Calculated properties

| formula | symmetry | system | functional | remark | ΔE_sub [eV] |
|---|---|---|---|---|---|
| YNi3Si3 | I4/mmm | Au substituting for Ni (5-fold site), 1 in 12 | DFT-LDA | doubtful: it includes the strain energy of another functional's geometry | 1.1 |